A two-dimensional (2D) nanosheet of PbGe$_{3}$SSe$_{2}$Te was studied in PBEsol, where its E$_{mix}$ (reference: Pb$_{4}$SSe$_{2}$Te and Ge$_{4}$SSe$_{2}$Te sheets of the same type) equals 37.79 meV per atom.